| Formula | Case | Theory | Remark | Result |
|---|---|---|---|---|
| Ru(0001) slab with an ordered (2×2) overlayer of O adatoms in threefold hcp positions (¼ monolayer) | C atom (bonded to 2 H and 2 C; 1.9 Å above the adsorbate-free surface's top heavy atom) of intact adsorbed butanal, surface coverage 0.99 nm⁻² | PBEsol ΔSCF on r2SCAN+rVV10 geometries | its lab check passed, but had no case like this | binding energy E_b of the carbon 1s level with respect to the Fermi energy after calibration to one experimental line 284.31 eV |
| bare W(110) slab | C atom (in C2H5; bonded to 3 H and C, and to W of the surface) of reacted ZnEt2 (split into C2H5Zn (on W) and C2H5 (on W)), surface coverage 0.88 nm⁻² | r2SCAN ΔSCF on r2SCAN+rVV10 geometries | its lab check passed, but had no case like this; other products may be lower | binding energy E_b of the carbon 1s level with respect to the Fermi energy after calibration to one experimental line 284.96 eV |
| clean RuAl(110) slab | C atom (bonded to N and 2 C; C-N 1.37 Å, C-C 1.41 to 1.45 Å) of intact adsorbed benzotriazole, surface coverage 1.00 nm⁻² | PBEsol ΔSCF on r2SCAN+rVV10 geometries | its lab check passed, but had no case like this | binding energy E_b of the carbon 1s level with respect to the Fermi energy after calibration to one experimental line 285.09 eV |
| dimerized (100) surface of Si0.5Ge0.5 with (2×1) periodicity and one hydrogen atom adsorbed on each dimer atom | C atom (in C5H11O2; bonded to H, 2 O and C) of reacted tBuCOOH (turned into C5H11O2 (with H from the slab, on Si)), surface coverage 0.82 nm⁻² | PBEsol ΔSCF on r2SCAN+rVV10 geometries | one random arrangement of the alloy; other products may be lower | BE(C 1s) relative to E_vac of the surface prior to adsorption (single-line experimental calibration) 292.26 eV |
| amorphous SiO2 with 4.1 OH groups/nm² | C atom (in a molecule with no bond to the surface; bonded to H, O and C) of intact adsorbed benzaldehyde, surface coverage 0.69 nm⁻² | r2SCAN ΔSCF on r2SCAN+rVV10 geometries | its lab check passed, but had no case like this; one small patch, and a learned potential made the glass; the surface is metastable, as it has a lower form; at best metastable, as a reacted form is lower | BE(C 1s) relative to E_vac of the surface prior to adsorption (single-line experimental calibration) 293.22 eV |
| clean β-Si3N4(0001) slab | C atom (in CH3; bonded to 3 H, and to Si of the surface; one of 2 alike) of reacted AlMe2Cl (split into Al (on N), 2 × CH3 (on Si) and Cl (on Si)), surface coverage 0.67 nm⁻² | r2SCAN ΔSCF on r2SCAN+rVV10 geometries | its lab check passed, but had no case like this; the surface is metastable, as it has a lower form; other products may be lower | BE(C 1s) relative to E_vac of the surface prior to adsorption (single-line experimental calibration) 289.38 eV |
| bare (0001) surface of α-Al2O3 | C atom (bonded to 3 H and C) of intact adsorbed EtCOOH, surface coverage 0.73 nm⁻² | PBEsol ΔSCF on r2SCAN+rVV10 geometries | at best metastable, as a reacted form is lower | BE(C 1s) relative to E_vac of the surface prior to adsorption (single-line experimental calibration) 290.78 eV |
| Si(100)-(2×1), with one OH and one H on each dimer, and every OH on the same side of the row | C atom (bonded to 2 H, C and Ga; one of 3 alike) of intact adsorbed GaEt3, coverage 0.85 per nm² | HSE06 ΔSCF on r2SCAN+rVV10 geometries | its lab check passed, but had no case like this | BE(C 1s) relative to E_vac of the surface prior to adsorption (single-line experimental calibration) 287.60 eV |
| bare C54-TiSi2(001) | C atom (bonded to 2 H and C, and to Si and Ti of the surface; one of 2 alike) of intact adsorbed C2H4, coverage 0.64 per nm² | RPBE ΔSCF on r2SCAN+rVV10 geometries | its lab check passed, but had no case like this; the thin slab distorts; the surface is metastable, as it has a lower form | binding energy E_b of the carbon 1s level with respect to the Fermi energy after calibration to one experimental line 284.44 eV |
| bare Ir(111) | C atom (bonded to 3 H and O) of intact adsorbed MeOH, coverage 0.98 per nm² | r2SCAN ΔSCF on r2SCAN+rVV10 geometries | - | binding energy E_b of the carbon 1s level with respect to the Fermi energy after calibration to one experimental line 286.00 eV |
| (110) surface of molybdenum with a 2×1 superstructure of oxygen in threefold hollows at half-monolayer coverage | C atom (bonded to 3 H and Al; one of 2 alike) of intact adsorbed AlMe2Cl, surface coverage 0.89 nm⁻² | r2SCAN ΔSCF on r2SCAN+rVV10 geometries | its lab check passed, but had no case like this; at best metastable, as a reacted form is lower | binding energy E_b of the carbon 1s level with respect to the Fermi energy after calibration to one experimental line 283.29 eV |
| HfO2(-111) (monoclinic, hydroxylated, 2.3 terminal OH nm⁻² + 2.3 bridging OH nm⁻²) | C atom (in C10H31N5Ta; bonded to 3 H and N; one of 10 alike) of reacted Ta(NMe2)5 (turned into C10H31N5Ta (with H from the slab, on Hf and O)), surface coverage 0.76 nm⁻² | HSE06 ΔSCF on r2SCAN+rVV10 geometries | its lab check passed, but had no case like this; other products may be lower | BE(C 1s) relative to E_vac of the surface prior to adsorption (single-line experimental calibration) 290.06 eV |